Q: What does r²SCAN give for zinc-blende CuO?
A: The largest atomic moment is 0.59 μB, the magnetisation is 0.48 T, the size of the spin polarisation at Fermi level is 61 % and the lead of parallel spins over the best other order is 28.8 meV per magnetic atom.
As measured, CuO (C2/c) has an ordered moment of 0.65 μB (for Cu).

Task: estimate the r2SCAN+rVV10 result for TiAuAl [P63/mmc].
Answer: largest atomic moment 0.79 μB, magnetisation 0.00 T, size of the spin polarisation at Fermi level 0.00 % and lead of parallel spins over the best other order -12 meV per magnetic atom

Task: estimate the r2SCAN+U+rVV10 result for Mn3 Ni1 O8 [R-3m, no. 166] (remark: the magnetic order is undecided).
Answer: largest atomic moment 2.68 μB, magnetisation 0.85 T and lead of parallel spins over the best other order 0.0 meV per magnetic atom

Q: What does r²SCAN give for Mo1 O4 Zr1 [I41/amd, no. 141]?
A: The largest atomic moment is 1.25 μB, the magnetisation is 0.00 T and the lead of parallel spins over the best other order is -3 meV per magnetic atom.

Q: What does r2SCAN+U give for Ca8 Fe6 O48 Si16 Sn1 Zn1 [C2, no. 5] (remark: the magnetic order is undecided)?
A: The largest atomic moment is 3.51 μB, the magnetisation is 0.10 T and the lead of parallel spins over the best other order is -1 meV per magnetic atom.

Task: estimate the r²SCAN result for N1 Y2 [R-3m, no. 166].
Answer: largest atomic moment 0.13 μB, magnetisation 0.00 T, size of the spin polarisation at Fermi level 0.00 % and lead of parallel spins over the best other order -15 meV per magnetic atom

Task: estimate the r²SCAN result for Co6Si2B [Imm2].
Answer: largest atomic moment 1.59 μB, magnetisation 0.87 T, size of the spin polarisation at Fermi level 56 % and lead of parallel spins over the best other order 4.1 meV per magnetic atom

Q: What does r²SCAN give for Al1 Co3 Mn2 [P-3m1, no. 164] (remark: the magnetic order is undecided)?
A: The largest atomic moment is 2.91 μB, the magnetisation is 1.37 T, the size of the spin polarisation at Fermi level is 86 % and the lead of parallel spins over the best other order is 1 meV per magnetic atom.

Q: What does r²SCAN give for Pt3 U1 [Pm-3m, no. 221]?
A: The largest atomic moment is 2.00 μB, the magnetisation is 0.35 T, the size of the spin polarisation at Fermi level is 93 % and the lead of parallel spins over the best other order is 17 meV per magnetic atom.
In the lab, Pt3 U1 (MgCd3 type, P63/mmc) shows an ordered moment of 0.02 μB (for U, approximate value, neutron diffraction).

Q: What does r²SCAN give for Cu2 Gd1 Zn1 [P63/mmc, no. 194]?
A: The largest atomic moment is 7.12 μB, the magnetisation is 1.28 T, the size of the spin polarisation at Fermi level is 4 % and the lead of parallel spins over the best other order is 12 meV per magnetic atom.

Task: estimate the r²SCAN result for Er1 Fe9 Nb2 [R-3m, no. 166] (remark: 4f moments left out).
Answer: largest atomic moment 2.67 μB, magnetisation 1.27 T, size of the spin polarisation at Fermi level 11 % and lead of parallel spins over the best other order 34 meV per magnetic atom

Task: estimate the r2SCAN+rVV10 result for I4 Mn1 Sn1 [C2/m, no. 12].
Answer: largest atomic moment 4.55 μB, magnetisation 0.00 T and lead of parallel spins over the best other order -3 meV per magnetic atom